Relaxed structures from a DFT study of CH3CH(CH3)NCCH2 adsorbed on Ni/Si-terminated NiSi(010) (axes b < a < c)

They can include metastable forms and reference structures, such as a clean host or a free molecule. Learned potentials proposed many of the starting structures, and made any amorphous part.

A slab (C5H9NNi40Si40), relaxed in rev-vdW-DF2 with the first 32 atoms held:
95
Lattice="11.2008 0 0 -5.6004 10.3126 0 0 0 25" pbc="T T F"
Ni 1.742 0.04 6
Ni 7.342 0.04 6
Si -0.473 0.931 6
Si 5.128 0.931 6
Ni 1.058 2.618 6
Ni 6.659 2.618 6
Si 3.273 3.509 6
Si 8.873 3.509 6
Ni 1.742 5.196 6
Ni 7.343 5.196 6
Si -0.473 6.087 6
Si 5.128 6.087 6
Ni 1.058 7.774 6
Ni 6.659 7.774 6
Si -2.328 8.666 6
Si 3.273 8.666 6
Si 2.328 1.647 7.682
Si 7.928 1.647 7.682
Ni -1.058 2.538 7.682
Ni 4.542 2.538 7.682
Si 0.473 4.225 7.682
Si 6.073 4.225 7.682
Ni -1.742 5.117 7.682
Ni 3.858 5.117 7.682
Si -3.273 6.803 7.682
Si 2.328 6.803 7.682
Ni -1.058 7.695 7.682
Ni 4.542 7.695 7.682
Si 0.473 9.382 7.682
Si 6.073 9.382 7.682
Ni -1.742 10.273 7.682
Ni 3.858 10.273 7.682
Si -0.46 0.951 9.326
Ni 1.062 2.625 9.344
Ni 6.641 2.626 9.342
Si 3.265 3.517 9.348
Si 8.858 3.526 9.348
Si 5.151 6.094 9.344
Ni 1.041 7.785 9.332
Si 3.23 8.67 9.322
Ni 1.758 0.046 9.361
Ni 7.326 0.048 9.37
Si 5.125 0.91 9.372
Ni 1.736 5.211 9.388
Ni 7.353 5.213 9.368
Si -0.471 6.079 9.353
Ni 6.68 7.792 9.393
Si -2.321 8.68 9.35
Si 2.353 1.613 11.037
Si 7.913 1.667 11.025
Ni -1.099 2.541 11.011
Ni 4.532 2.526 11.014
Si 0.446 4.185 11.016
Si 6.049 4.213 11.025
Ni 3.867 5.134 11.008
Ni -1.056 7.683 11.004
Ni 4.512 7.711 10.96
Si 6.009 9.427 10.996
Ni 3.845 10.306 10.961
Ni -1.716 5.129 11.082
Si -3.233 6.802 11.072
Si 2.329 6.859 11.052
Si 0.514 9.315 11.098
Ni -1.7 10.244 11.112
Ni 1.048 2.617 12.546
Ni 1.752 5.21 12.469
Ni 6.597 7.848 12.483
Ni 1.676 0.067 12.56
Ni 7.393 0.096 12.588
Si 5.259 0.927 12.649
Ni 6.661 2.67 12.589
Si 3.181 3.475 12.632
Ni 7.319 5.222 12.56
Si 5.203 6.082 12.621
Si -0.467 0.903 12.686
Si 8.789 3.487 12.68
Si -0.355 6.071 12.684
Si -2.436 8.647 12.689
Si 3.297 8.697 12.655
Ni 1.18 7.825 12.772
C -0.494 7.344 14.091
N -1.571 8.232 14.178
C 0.679 7.512 14.839
H -3.342 10.259 14.944
H 1.326 6.66 15.054
H -4.104 7.779 15.238
H 3.929 0.388 15.396
H 0.799 8.387 15.486
C -2.096 8.563 15.534
C -2.508 10.028 15.637
H -2.929 6.568 15.81
C -3.241 7.619 15.906
H -1.262 8.39 16.232
H -2.862 10.251 16.654
H -3.568 7.796 16.942

A slab (C5H9NNi40Si40), relaxed in rev-vdW-DF2 with the first 32 atoms held:
95
Lattice="11.2008 0 0 -5.6004 10.3126 0 0 0 25" pbc="T T F"
Ni 1.742 0.04 6
Ni 7.342 0.04 6
Si -0.473 0.931 6
Si 5.128 0.931 6
Ni 1.058 2.618 6
Ni 6.659 2.618 6
Si 3.273 3.509 6
Si 8.873 3.509 6
Ni 1.742 5.196 6
Ni 7.343 5.196 6
Si -0.473 6.087 6
Si 5.128 6.087 6
Ni 1.058 7.774 6
Ni 6.659 7.774 6
Si -2.328 8.666 6
Si 3.273 8.666 6
Si 2.328 1.647 7.682
Si 7.928 1.647 7.682
Ni -1.058 2.538 7.682
Ni 4.542 2.538 7.682
Si 0.473 4.225 7.682
Si 6.073 4.225 7.682
Ni -1.742 5.117 7.682
Ni 3.858 5.117 7.682
Si -3.273 6.803 7.682
Si 2.328 6.803 7.682
Ni -1.058 7.695 7.682
Ni 4.542 7.695 7.682
Si 0.473 9.382 7.682
Si 6.073 9.382 7.682
Ni -1.742 10.273 7.682
Ni 3.858 10.273 7.682
Si 5.141 0.951 9.326
Ni 1.041 2.626 9.342
Ni 6.663 2.624 9.344
Si 3.257 3.526 9.348
Si 8.865 3.517 9.348
Si -0.449 6.093 9.344
Ni 6.641 7.785 9.333
Si -2.37 8.67 9.322
Ni 1.725 0.048 9.369
Ni 7.358 0.046 9.36
Si -0.476 0.91 9.372
Ni 1.753 5.212 9.368
Ni 7.336 5.211 9.388
Si 5.129 6.079 9.352
Ni 1.08 7.792 9.394
Si 3.28 8.68 9.35
Si 7.953 1.613 11.037
Si 2.312 1.667 11.025
Ni -1.069 2.526 11.014
Ni 4.501 2.541 11.01
Si 0.449 4.213 11.025
Si 6.046 4.185 11.016
Ni -1.734 5.133 11.009
Ni -1.088 7.711 10.96
Ni 4.545 7.684 11.004
Si 0.408 9.427 10.996
Ni -1.756 10.306 10.96
Ni 3.885 5.129 11.082
Si 2.368 6.802 11.071
Si -3.271 6.859 11.051
Si 6.114 9.317 11.097
Ni 3.9 10.245 11.112
Ni 6.648 2.617 12.546
Ni 7.352 5.21 12.469
Ni 0.998 7.848 12.481
Ni 1.792 0.097 12.589
Ni 7.275 0.067 12.561
Ni 1.06 2.669 12.59
Si 8.781 3.475 12.632
Ni 1.719 5.222 12.56
Si -0.397 6.083 12.621
Si -0.344 0.927 12.653
Si 5.131 0.904 12.685
Si 3.188 3.487 12.68
Si 5.245 6.071 12.685
Si 3.166 8.647 12.688
Si -2.304 8.698 12.654
Ni 6.779 7.825 12.769
C 5.11 7.346 14.089
N 4.035 8.238 14.177
C 6.284 7.513 14.836
H 2.151 10.162 14.939
H 6.93 6.661 15.052
H 1.547 7.641 15.264
H 9.396 0.397 15.374
H 6.405 8.389 15.481
C 3.504 8.551 15.534
C 3.003 9.989 15.626
H 2.8 6.511 15.836
C 2.424 7.541 15.926
H 4.354 8.44 16.226
H 2.644 10.198 16.644
H 2.096 7.706 16.963

A slab (C5H9NNi40Si40), relaxed in rev-vdW-DF2 with the first 32 atoms held:
95
Lattice="11.2008 0 0 -5.6004 10.3126 0 0 0 25" pbc="T T F"
Ni 1.742 0.04 6
Ni 7.342 0.04 6
Si -0.473 0.931 6
Si 5.128 0.931 6
Ni 1.058 2.618 6
Ni 6.659 2.618 6
Si 3.273 3.509 6
Si 8.873 3.509 6
Ni 1.742 5.196 6
Ni 7.343 5.196 6
Si -0.473 6.087 6
Si 5.128 6.087 6
Ni 1.058 7.774 6
Ni 6.659 7.774 6
Si -2.328 8.666 6
Si 3.273 8.666 6
Si 2.328 1.647 7.682
Si 7.928 1.647 7.682
Ni -1.058 2.538 7.682
Ni 4.542 2.538 7.682
Si 0.473 4.225 7.682
Si 6.073 4.225 7.682
Ni -1.742 5.117 7.682
Ni 3.858 5.117 7.682
Si -3.273 6.803 7.682
Si 2.328 6.803 7.682
Ni -1.058 7.695 7.682
Ni 4.542 7.695 7.682
Si 0.473 9.382 7.682
Si 6.073 9.382 7.682
Ni -1.742 10.273 7.682
Ni 3.858 10.273 7.682
Si 5.149 0.937 9.345
Ni 1.042 2.628 9.332
Si 3.232 3.516 9.325
Si 8.877 3.523 9.348
Si 5.135 6.109 9.329
Ni 1.044 7.783 9.343
Ni 6.661 7.781 9.341
Si -2.336 8.677 9.347
Ni 1.736 0.055 9.388
Ni 7.354 0.055 9.365
Si -0.469 0.92 9.351
Ni 6.678 2.635 9.394
Ni 1.727 5.205 9.372
Ni 7.356 5.203 9.363
Si -0.472 6.067 9.369
Si 3.259 8.68 9.35
Ni -1.055 2.524 10.994
Ni 4.509 2.556 10.965
Si 6.006 4.271 10.994
Ni 3.844 5.151 10.973
Si -3.244 6.778 11.031
Si 2.31 6.823 11.031
Ni -1.065 7.686 11.005
Ni 4.501 7.696 11.021
Si 6.048 9.338 11.018
Si 0.451 9.375 11.025
Ni -1.731 10.292 11.012
Si 7.968 1.641 11.066
Si 2.326 1.702 11.053
Si 0.509 4.16 11.097
Ni -1.7 5.089 11.102
Ni 3.884 10.283 11.079
Ni 1.755 0.049 12.469
Ni 6.601 2.692 12.475
Ni 7.29 5.223 12.545
Ni 7.318 0.071 12.566
Si 5.204 0.932 12.627
Ni 1.777 5.254 12.59
Ni 1.053 7.829 12.591
Ni 6.659 7.775 12.553
Si -2.408 8.629 12.635
Si -0.354 0.905 12.68
Si 3.284 3.542 12.655
Si 8.77 3.487 12.681
Si -0.359 6.09 12.654
Si 5.154 6.057 12.686
Si 3.182 8.647 12.683
Ni 1.17 2.665 12.771
C -0.494 2.174 14.093
N -1.588 3.039 14.162
C 0.678 2.324 14.845
H 1.319 1.462 15.037
H 7.976 3.76 15.172
H 0.815 3.187 15.499
C 8.978 3.388 15.464
H -1.316 5.37 15.529
H 8.228 1.371 15.782
C -1.521 4.527 16.206
C 8.778 2.149 16.334
H 9.741 1.728 16.659
H -0.573 4.202 16.657
H -2.169 4.89 17.019
H 8.202 2.412 17.232

A slab (C5H9NNi40Si40), relaxed in rev-vdW-DF2 with the first 32 atoms held:
95
Lattice="11.2008 0 0 -5.6004 10.3126 0 0 0 25" pbc="T T F"
Ni 1.742 0.04 6
Ni 7.342 0.04 6
Si -0.473 0.931 6
Si 5.128 0.931 6
Ni 1.058 2.618 6
Ni 6.659 2.618 6
Si 3.273 3.509 6
Si 8.873 3.509 6
Ni 1.742 5.196 6
Ni 7.343 5.196 6
Si -0.473 6.087 6
Si 5.128 6.087 6
Ni 1.058 7.774 6
Ni 6.659 7.774 6
Si -2.328 8.666 6
Si 3.273 8.666 6
Si 2.328 1.647 7.682
Si 7.928 1.647 7.682
Ni -1.058 2.538 7.682
Ni 4.542 2.538 7.682
Si 0.473 4.225 7.682
Si 6.073 4.225 7.682
Ni -1.742 5.117 7.682
Ni 3.858 5.117 7.682
Si -3.273 6.803 7.682
Si 2.328 6.803 7.682
Ni -1.058 7.695 7.682
Ni 4.542 7.695 7.682
Si 0.473 9.382 7.682
Si 6.073 9.382 7.682
Ni -1.742 10.273 7.682
Ni 3.858 10.273 7.682
Si 5.164 0.925 9.331
Ni 1.039 2.629 9.348
Si 3.228 3.52 9.308
Ni 1.724 5.216 9.348
Si 5.158 6.115 9.317
Ni 1.041 7.779 9.341
Ni 1.729 0.04 9.392
Ni 7.355 0.05 9.371
Si -0.476 0.933 9.362
Ni 6.684 2.633 9.376
Si 8.89 3.522 9.365
Ni 7.37 5.206 9.357
Si -0.496 6.078 9.38
Ni 6.667 7.791 9.365
Si -2.337 8.658 9.352
Si 3.267 8.681 9.356
Ni 4.532 2.549 10.913
Ni 3.861 5.144 10.921
Si 2.387 1.673 10.993
Si 6.028 4.265 10.983
Si 2.328 6.819 11.014
Ni -1.083 7.677 11.047
Ni 4.513 7.691 11.018
Si 0.443 9.351 11.021
Ni -1.734 10.262 10.99
Si 7.959 1.653 11.07
Ni -1.06 2.548 11.054
Si 0.485 4.214 11.054
Ni -1.706 5.093 11.143
Si -3.262 6.759 11.059
Si 6.031 9.372 11.068
Ni 3.889 10.293 11.075
Ni 1.745 0.112 12.503
Ni 7.298 0.063 12.536
Ni 6.563 2.684 12.488
Si 5.174 0.916 12.613
Ni 1.236 2.708 12.556
Ni 1.823 5.225 12.555
Ni 7.289 5.185 12.579
Ni 1.075 7.812 12.585
Ni 6.624 7.762 12.555
Si -2.462 8.649 12.639
Si 3.182 8.661 12.648
Si -0.357 1.063 12.7
Si 8.772 3.422 12.744
Si 3.389 3.541 12.679
Si 5.132 6.012 12.681
Si -0.318 6.07 12.674
N 9.347 2.796 14.31
C 10.077 1.602 14.358
H 7.83 5.134 14.841
H 6.673 2.894 15.246
H -1.659 5.334 15.325
H 5.358 10.28 15.369
C 10.323 0.849 15.461
C 8.779 3.302 15.586
C -2.598 4.816 15.572
H 7.58 1.495 15.877
C 7.473 2.587 15.942
H -1.663 3.072 16.355
H 9.931 1.063 16.457
H 8.263 5.16 16.56
H 7.154 2.848 16.963

A slab (C5H9NNi40Si40), relaxed in rev-vdW-DF2 with the first 32 atoms held:
95
Lattice="11.2008 0 0 -5.6004 10.3126 0 0 0 25" pbc="T T F"
Ni 1.742 0.04 6
Ni 7.342 0.04 6
Si -0.473 0.931 6
Si 5.128 0.931 6
Ni 1.058 2.618 6
Ni 6.659 2.618 6
Si 3.273 3.509 6
Si 8.873 3.509 6
Ni 1.742 5.196 6
Ni 7.343 5.196 6
Si -0.473 6.087 6
Si 5.128 6.087 6
Ni 1.058 7.774 6
Ni 6.659 7.774 6
Si -2.328 8.666 6
Si 3.273 8.666 6
Si 2.328 1.647 7.682
Si 7.928 1.647 7.682
Ni -1.058 2.538 7.682
Ni 4.542 2.538 7.682
Si 0.473 4.225 7.682
Si 6.073 4.225 7.682
Ni -1.742 5.117 7.682
Ni 3.858 5.117 7.682
Si -3.273 6.803 7.682
Si 2.328 6.803 7.682
Ni -1.058 7.695 7.682
Ni 4.542 7.695 7.682
Si 0.473 9.382 7.682
Si 6.073 9.382 7.682
Ni -1.742 10.273 7.682
Ni 3.858 10.273 7.682
Ni 7.328 0.065 9.343
Ni 7.362 5.189 9.343
Si -0.456 6.101 9.334
Si 5.182 6.08 9.311
Si 3.229 8.704 9.295
Ni 1.765 0.059 9.357
Si 5.099 0.92 9.389
Si -0.481 0.982 9.359
Ni 1.065 2.624 9.385
Ni 6.657 2.617 9.39
Si 3.261 3.477 9.355
Si 8.881 3.474 9.373
Ni 1.731 5.185 9.383
Ni 1.036 7.799 9.352
Ni 6.685 7.802 9.359
Si -2.305 8.691 9.368
Ni 4.54 7.728 10.848
Ni 3.858 5.104 10.932
Si 6.005 4.243 11.004
Ni -1.736 5.106 10.961
Si -3.243 6.809 11.018
Si 2.405 6.84 10.955
Si 6.045 9.431 10.98
Ni 3.88 10.295 11.002
Si 2.361 1.585 11.075
Si 7.925 1.621 11.051
Ni 4.538 2.505 11.063
Si 0.443 4.198 11.078
Ni -1.073 7.714 11.062
Si 0.486 9.382 11.055
Ni -1.123 2.554 11.182
Ni -1.686 10.231 11.165
Ni 6.536 7.804 12.447
Ni 6.681 2.71 12.542
Ni 1.823 5.258 12.491
Ni 7.144 5.334 12.545
Si -0.308 6.125 12.545
Ni 1.19 7.823 12.52
Ni 7.418 0.029 12.588
Ni 1.079 2.613 12.57
Ni -3.86 10.289 12.595
Si -0.37 0.858 12.693
Si 5.304 0.918 12.72
Si 3.193 3.475 12.662
Si 8.728 3.719 12.722
Si 4.958 6.185 12.656
Si 3.352 8.588 12.679
Si -2.486 8.449 12.828
C -1.575 6.04 13.947
N -2.203 4.88 14.226
C -1.877 7.368 14.492
H -0.969 7.917 14.789
H 6.429 4.061 15.147
H 8.432 2.434 15.311
H -2.657 7.427 15.265
H 6.673 5.795 15.468
C 8.49 4.588 15.606
C 6.986 4.784 15.765
H -1.188 3.047 15.874
C 8.924 3.169 15.969
H -2.188 5.301 16.265
H 6.704 4.626 16.818
H 8.632 2.941 17.004
